vdW-DF-cx run on trigonal VZrS₂Se₂ [P3̄m1], arsenic substitutional on selenium, 25% As doping finished: density of states within about 0.4 eV of the Fermi level = 0.469 states/eV per atom, spin polarisation near the Fermi level = 30.70 %, net spin moment of the cell = 1.058 μB, largest spin moment on one atom = 1.209 μB
PBEsol+DMFT run on tetragonal Mn₂Au₃Al [P4mm], (110) facet, film thickness 4.8 Å finished: largest lasting moment of a d shell in the paramagnet = 4.008 μB, largest instantaneous moment of a d shell = 4.076 μB
DFT-PBEsol run on hexagonal Sr₆Ca₆SnSi₅ [P6̄] finished: energy of mixing from SrCaSn and SrCaSi in the P-62m structure = 4.991 meV/atom
PET-MAD-S 1.6 (machine-learned potential) run on monoclinic ThPo₂Br₂ [C2/m], (001) facet, film thickness 20.2 Å finished: surface energy = 0.07 J/m2
DFT-PBEsol run on Sn6SiO8 [I-4m2], Ru substituting for Sn, 1 in 12 finished: substitution energy = 4.32 eV
r²SCAN+rVV10 run on tetragonal WGe₂ [I4/mmm] finished: density of states within about 0.4 eV of the Fermi level = 0.221 states/eV per atom
GAM run on K2TeBr4I2 [C2/m], (001) surface, 6.4 Å film finished: electron affinity = 3.78 eV
SevenNet-l3i5 (machine-learned potential) run on tetragonal Zr₄TaNb₄V₃N₄ [I4mm] finished: bulk modulus = 184 GPa
AM05 run on D022 NbPd₃, gold substitutional on palladium (site 1 of 2), 1-in-27 replacement finished: density of states within about 0.4 eV of the Fermi level = 0.519 states/eV per atom
BEEF-vdW run on Rh3Cu7 [C2/m], (110) surface, 3.5 Å film (remark: doubtful: it includes the strain energy of another functional's geometry) finished: surface energy = 1.72 J/m2
PET-OMAD-S (machine-learned potential) run on Sc5AuAl4 [P4/mmm], (101) surface, 9.9 Å film finished: surface energy = 1.58 J/m2
mBEEF run on double perovskite Sr₂CoNbO₆ [Fm3̄m], neutral strontium vacancy, vs. pure elements, 40 atoms/cell (remark: doubtful: it includes the strain energy of another functional's geometry) finished: formation energy = 12.76 eV
MACE-MPA-0 (machine-learned potential) run on triclinic Ge₆SSe₃Te₂ [P1], neutral tellurium vacancy (site 1 of 2), vs. pure elements, 36 atoms/cell finished: formation energy = 1.54 eV
r²SCAN+SOC run on hexagonal Ru₂B₃ [P6₃/mmc], palladium substitutional on ruthenium, 1-in-16 replacement (remark: doubtful: it includes the strain energy of another functional's geometry) finished: substitution energy = 2.10 eV
DFT-HSE06 run on SrAg2Te2 [I4/mmm] (remark: doubtful: it includes the strain energy of another functional's geometry) finished: formation energy = -0.82 eV/atom
DFT-r2SCAN run on tetragonal MoPt₆Pd [P4/mmm], copper substitutional on platinum (next to 4 Pd and 8 Pt), 1-in-24 replacement finished: density of states within about 0.4 eV of the Fermi level = 0.944 states/eV per atom
DFT-PBEsol run on rhombohedral Pd₃S₂ [R32], (101̄1) facet, film thickness 8.7 Å finished: work function = 4.87 eV
SevenNet-l3i5 (machine-learned potential) run on orthorhombic GaNbO₄ [Pnc2] finished: formation energy = -2.21 eV/atom
DFT-PBEsol run on Cs4ZnCdSb2H2 [Pm] finished: bulk modulus = 14 GPa
MACE-MPA-0 (machine-learned potential) run on orthorhombic La₃Zn₂CdGa₉ [F222] finished: transverse speed of sound in a polycrystal = 2.257 km/s, elastic Debye temperature = 272.4 K
r²SCAN+D3(BJ) run on cubic ZrRuRhGa [F4̄3m], hafnium substitutional on zirconium, 1-in-8 replacement (remark: doubtful: it includes the strain energy of another functional's geometry) finished: substitution energy = -0.17 eV
DFT-r2SCAN run on cubic CaPd₃S₄ [Pm3̄n] finished: lattice constant a = 6.662 Å
SevenNet-0 (machine-learned potential) run on La4Fe4Si3Ge5 [Cm] finished: shear modulus (Hill average) = 27.72 GPa, Young's modulus (Hill average) = 75.17 GPa, highest zone-centre vibration of the computed cell = 349.3 cm⁻¹, energy of mixing from LaFeSi2 and LaFeGe2 in the P21/m structure = -7.323 meV/atom, Poisson's ratio (Hill average) = 0.356, longitudinal speed of sound in a polycrystal = 4.301 km/s
HSEsol run on monoclinic TaV₅C₆ [C2/m] finished: calculated band gap = 0.00 eV